Simulation summary

wurtzite ZnO in P63mc, N on O's site next to a vacancy of Zn, charge +1, spin 1, about C1 symmetry, nucleus: Zn with 3 O at 1.92 to 1.95 Å and 1 N at 2.14 Å, 2.14 Å from the atom with the most spin
functional: DD-PBE0 on HSE06 geometries
⁶⁷Zn electric quadrupole coupling e²qQ/h: 30.2 MHz
spin density integrated over the atom's Voronoi cell: 0.055 electrons

InGaZnO4 in P2/m, Fe on Ga's site, Ga and Zn ordered in rows, charge +1, spin 2, about Cs symmetry, nucleus: Zn with 4 O at 1.97 to 2.00 Å, 3.33 Å from the atom with the most spin, mean of 2 alike
functional: r2SCAN on HSE06 geometries
remark: the sign means little, as η is near 1
⁶⁷Zn electric quadrupole coupling e²qQ/h: 8.54 MHz